Simulation summary

| compound | space group | theory | result |
|---|---|---|---|
| CoGa6Rh5 | Immm | r²SCAN | dNN(Co–Ga) 2.54 Å; dNN(Rh–Ga) 2.57 Å |
| Ag2InMg3 | P4/mmm | r²SCAN | dNN(Mg–Ag) 2.86 Å; dNN(Mg–In) 3.12 Å |